crystal & case & theory & remark & result \\
\hline
single gas-phase pair of neutral H and Cr atoms & lowest electronic state found, the interaction energy over the bare nuclei's repulsion & scalar-relativistic r²SCAN & not checked against measurements & Coulomb screening factor for atoms 1.2 Å apart -0.000907; Coulomb screening factor for atoms 1.3 Å apart -0.00464 \\
Al-doped rutile TiO$_{2}$ with 1 Al replacing Ti and 1 interstitial H per 8 formula units & lowest arrangement found, (001) film at -2% biaxial strain, space group P1, the ideal rutile cell's axes a ≤ b, single domain at 0 K and fixed strain & r²SCAN+rVV10 with PBEsol's Born charges and ε∞ & this method missed its lab check; r2SCAN+rVV10 missed a lab check of how strain shifts anatase's soft mode; undoped rutile TiO2 comes out much too soft & electric-field-induced polarisation at 1 MV/cm along the softer of the two film-normal directions 8.95 μC/cm²; capacitive energy density at 1 MV/cm (E ⊥ film plane, softer bias direction) 4.39 J/cm³ \\
the gas-phase dissociation WFCl⁺ → WCl + F⁺ & - & ωB97M-V//ωB97X-D3(BJ) & not checked against measurements; includes a large, rough spin-orbit shift & D(0 K) 15.19 eV \\
addition of H⁺ and Cl⁻ to neutral [Ge(OH)$_{4}$] in water to form [GeCl(OH)$_{3}$] with elimination of H$_{2}$O & - & ωB97M-V/SMD//B3LYP-D4 with no outer waters and a literature proton hydration energy & not checked against measurements, and ωB97M-V/SMD's mean absolute error on binding constants is 8.1 log units & logarithm of the equilibrium constant (log_10 K) at 25 °C 2.9; standard free energy of reaction (ΔG°_r, 25 °C) -16.6 kJ mol⁻¹ \\
dissociative ionisation of gas-phase N$_{2}$H$_{2}$ by electron impact, giving NH⁺, neutral NH and 2 outgoing electrons & parent molecule: diazene & PBE0-D3(BJ)//ωB97X-D3(BJ) & a ground state's spin is unsure & 0 K thermochemical limit for the reaction 18.77 eV \\
Fe(CN)$_{4}$(H$_{2}$O)$_{2}$⁻ (aq) & octahedral, doublet, ligand bound by 4 C; ligand, in any protonation state: cyanide & ωB97M-V/SMD//B3LYP-D4 with 12 explicit outer waters & - & total IAO charge on the outer water molecules 0.06 e \\
an isolated pair of neutral Cr and Y atoms & lowest electronic state found, relative to the separate atoms & scalar-relativistic ωB97M-V & not checked against measurements & potential energy of interaction with the atoms 2 Å apart 0.676 eV; potential energy of interaction with the atoms 2.2 Å apart 0.272 eV \\
bare Si(100), with buckled dimers (p(2×2)) & Si atom (bonded to H and 3 C) of intact adsorbed SiHMe3, coverage 0.85 per nm² & r²SCAN ΔSCF on r²SCAN+rVV10 geometries & its lab check passed, but had no case like this & Si 2p3/2 core-level shift excluding final-state screening, relative to the same line of the substrate 0.68 eV \\
surface reaction Ti(NH$_{2}$)Br$_{2}$_ads → TiBr$_{2}$_ads + NH$_{2}$_ads at the N/Ti-terminated (100) surface of TiN & - & harmonic transition-state theory on rev-vdW-DF2 & this method missed its lab check on barriers & 200 °C forward rate constant, log10(k/s⁻¹) -1.8; 300 °C forward rate constant, log10(k/s⁻¹) 0.7; 400 °C forward rate constant, log10(k/s⁻¹) 2.5; common logarithm of the rate constant of the back reaction in s⁻¹ per site, at 300 °C and unit coverages 10.5 \\
aminated monoclinic HfO$_{2}$(001) with bridging NH$_{2}$ at 3.8 per nm² and bridging OH at 3.8 per nm² & etch step *Hf + *NH2 + HI(g) → *Hf-I + NH3(g) (HI turning NH2 into NH3), 1.06 nm² cell & r²SCAN+rVV10 & not checked against measurements; a better way to the gas may need less; the surface is metastable, as it has a lower form & ΔE$_{des}$ of the gaseous product 1.23 eV \\
amorphous Ga-Zn-O with Ga:Zn = 5:1 & O atom (bonded to 3 Ga; to 4 Ga without the defect; 2.40 Å from the defect) at an O vacancy holding two H (charge +2; as one H on metal and a hydroxyl; the missing O was bonded to 2 Ga and 2 Zn; nearest metals Ga at 1.8 Å, Zn at 2.2 Å, Ga at 2.3 Å, Zn at 2.5 Å and Ga at 3.2 Å) & HSE06 on r²SCAN geometries & such values missed their lab check; a learned potential made the glass & ¹⁷O quadrupolar coupling constant C_Q 5.60 MHz \\
amorphous Si2N2O with 1.7 NH2, 3.4 OH and 3.4 NH per nm² & reaction N-H* + PH2(tBu) → N-PH(tBu)* + H2 (PH2(tBu) = (tert-butyl)phosphine), 1.18 nm² cell, gas at 10 Pa & transition-state theory on r²SCAN+rVV10 & this method missed its lab check on sticking probabilities; its edge-sharing tetrahedra may be unusually reactive; one patch of a glass that a learned potential made; the slab has a lower form; with estimated vibrations & log10 A (s⁻¹), reaction from the adsorbed state, 250 °C 11.5; base-10 logarithm of the unimolecular rate constant from the adsorbed state in s⁻¹ at 250 °C -10.5 \\
gaseous ZnMe(iBu) & name: isobutyl(methyl)zinc & ωB97X-D3(BJ) & - & Hirshfeld atomic charge of Zn 0.47 e; methyl ligand charge (Hirshfeld) -0.24 e; Hirshfeld charge on the isobutyl ligand -0.22 e \\
Ge–H bond-breaking reaction of Ge(SiH$_{3}$)F$_{2}$–H, a cluster model for SiGe, with HF$_{2}$⁻(aq) & 3 further explicit waters, etchant at 1 mol/L, associative path & ωB97M-V/C-PCM//B3LYP-D4 & this method missed its lab check; the change with temperature is unreliable; ωB97M-V's barriers for Ge and SiGe are far above those from measured etch rates & decadic logarithm of the Eyring–Polanyi rate per bond in s⁻¹ at 80 °C with etchant at 1 mol dm⁻³ -3.8 \\
gaseous Mg(OH) & name: hydroxomagnesium & binary-encounter-Bethe (BEB) theory on Hartree-Fock orbitals with an ωB97M-V threshold & not checked against measurements & total ionisation cross section σ$_{ion}$ for 50 eV electrons 5.01 Å²; total ionisation cross section σ$_{ion}$ for 70 eV electrons 5.00 Å²; total ionisation cross section σ$_{ion}$ for 100 eV electrons 4.69 Å²; total ionisation cross section σ$_{ion}$ for 200 eV electrons 3.60 Å²; total ionisation cross section σ$_{ion}$ for 500 eV electrons 2.08 Å²; total ionisation cross section σ$_{ion}$ for 1000 eV electrons 1.26 Å² \\
amorphous indium gallium zinc oxide with an atomic ratio of In:Ga:Zn = 2:1:1 & O atom (bonded to 2 Ga and 1 Zn; 3.63 Å from the defect) at interstitial H (charge -1; as a hydroxyl; nearest metals In at 2.6 Å, In at 2.6 Å, Ga at 2.6 Å, In at 3.0 Å and In at 3.1 Å) & r2SCAN meta-GGA & such values missed their lab check; a learned potential made the glass; it may ionize in a larger cell; metals trap two of the electrons, and in HSE06 such forms are almost never as stable as charge +1; includes a lasting rearrangement of the glass & ¹⁷O quadrupolar coupling constant C_Q 4.37 MHz; electric field gradient asymmetry parameter 0.47 \\